DFT results

* S in place of one Al atom 4.7 Å below the Al(111) surface: BEEF-vdW on rescaled rev-vdW-DF2 geometries (remark: the same calculation in rev-vdW-DF2 missed its lab check on pure metals) substitutional formation energy E$_f$ (μ_S from gaseous H$_2$S minus H$_2$, μ_Al from bulk solid Al) 0.60 eV
* B_Ni defect 0.1 Å beneath the Ni/Si-terminated (010) surface of NiSi, axes b < a < c: BEEF-vdW on rescaled rev-vdW-DF2 geometries (remark: the same calculation in rev-vdW-DF2 missed its lab check on pure metals) substitution energy of B for Ni (B referenced to gas-phase BH$_3$ minus 3/2 H$_2$, Ni to ferromagnetic bulk Ni) 0.65 eV, segregation energy relative to the equivalent site 5.0 Å below the surface (negative if this site is favored) -1.30 eV
* substitutional Zn at the Ti site 1.0 Å below the Si-terminated C54-TiSi$_2$(111) surface, axes a < b < c: rev-vdW-DF2 (remark: this method missed its lab check on pure metals; the clean surface is partly reconstructed) substitutional formation energy E$_{form}$ (Zn supplied by solid zinc, Ti removed to solid titanium) 2.14 eV, segregation energy relative to the equivalent site 4.7 Å below the surface (negative if this site is favored) -1.28 eV
* single Br-for-Ru substitution 1.3 Å under the terminating Al plane of RuAl(100): BEEF-vdW on rescaled rev-vdW-DF2 geometries (remark: the same calculation in rev-vdW-DF2 missed its lab check on pure metals; metastable, as the impurity lies over 1 eV lower away from the site) E$_f$(Br_Ru) vs. HBr(g) − 0.5 H$_2$(g) and solid Ru 4.48 eV, segregation energy relative to the equivalent site 4.3 Å below the surface (negative if this site is favored) 0.63 eV
* S in place of one Rh atom 3.3 Å below the Si-terminated MnP-type RhSi(011) surface, axes b < a < c: r2SCAN+rVV10 on rescaled rev-vdW-DF2 geometries (remark: the same calculation in rev-vdW-DF2 missed its lab check on pure metals) substitutional formation energy E$_f$ (μ_S from gaseous H$_2$S minus H$_2$, μ_Rh from bulk solid Rh) 3.07 eV
* single Sc-for-Ir substitution in the uppermost atomic plane of Ir(111): r2SCAN+rVV10 on rescaled rev-vdW-DF2 geometries (remark: the same calculation in rev-vdW-DF2 missed its lab check on pure metals) substitutional formation energy E$_{form}$ (Sc supplied by solid scandium, Ir removed to solid iridium) -2.99 eV, segregation energy relative to the equivalent site 4.4 Å below the surface (negative if this site is favored) -0.75 eV
* Cu in place of one Mo atom 0.7 Å below the stepped Mo(321) surface: RPBE on rescaled rev-vdW-DF2 geometries (remark: the same calculation in rev-vdW-DF2 missed its lab check on pure metals) substitutional formation energy E$_{form}$ (Cu supplied by solid copper, Mo removed to solid molybdenum) 0.23 eV, segregation energy relative to the equivalent site 4.0 Å below the surface (negative if this site is favored) -0.84 eV
* CsCl-type RuSi(110) slab with one Sb-for-Si substitution 2.1 Å below its Ru/Si-terminated surface: rev-vdW-DF2 (remark: this method missed its lab check on pure metals) reaction energy of Sb-for-Si substitution by SbH$_3$ gas, with 3/2 H$_2$(g) and solid Si as by-products 0.94 eV, segregation energy relative to the equivalent site 4.2 Å below the surface (negative if this site is favored) -0.08 eV
* aluminum incorporated at one Si lattice site 2.5 Å beneath the Si-terminated (112) surface of MoSi$_2$ (tetragonal): rev-vdW-DF2 (remark: this method missed its lab check on pure metals) substitutional formation energy E$_{form}$ (Al supplied by solid aluminum, Si removed to solid silicon) 0.19 eV, segregation energy relative to the equivalent site 4.4 Å below the surface (negative if this site is favored) 0.02 eV
* substitutional Hf impurity at a lattice site 0.7 Å beneath the (10-10) surface of Ru: r2SCAN+rVV10 on rescaled rev-vdW-DF2 geometries (remark: the same calculation in rev-vdW-DF2 missed its lab check on pure metals) substitutional formation energy E$_{form}$ (Hf supplied by solid hafnium, Ru removed to solid ruthenium) -1.69 eV, segregation energy relative to the equivalent site 4.6 Å below the surface (negative if this site is favored) -0.90 eV
* Si-terminated CoSi$_2$(111) surface with one Si atom at 6.1 Å depth replaced by Al: r2SCAN+rVV10 on rescaled rev-vdW-DF2 geometries (remark: the same calculation in rev-vdW-DF2 missed its lab check on pure metals; the thin clean slab is slightly more stable with its upper planes slid) substitutional formation energy E$_{form}$ (Al supplied by solid aluminum, Si removed to solid silicon) 0.25 eV
* Ta in place of one Si atom in the top plane of the Si-terminated IrSi(011) surface, axes b < a < c: RPBE on rescaled rev-vdW-DF2 geometries (remark: the same calculation in rev-vdW-DF2 missed its lab check on pure metals) substitutional formation energy E$_{form}$ (Ta supplied by solid tantalum, Si removed to solid silicon) 1.40 eV